ωB97M-V/C-PCM//B3LYP-D4 predicts that the aqueous H2O2 etch step on an oxidized Zr nitride surface (cluster ZrF3-NHZr(OH)3, Zr-N bond broken, O-O bond kept) (3 further explicit waters, etchant at 1 mol/L, a path on which the metal first binds the new group) (remark: this method missed its lab check; includes the metal's uptake of water; the metal may hold too few waters; forms with a further bridge, which can be much lower, were left out) has a Gibbs energy of the first intermediate relative to the separated reactants (with the bond whole and a new group other than water on the metal, 25 °C) of -206.7 kJ/mol, a Gibbs energy of the second intermediate relative to the separated reactants (with the bond whole and a new group other than water on the metal, 25 °C) of -238.4 kJ/mol and a Gibbs energy of the third transition state relative to the separated reactants (Zr-N breaks and H transfer, 25 °C) of -162.9 kJ/mol.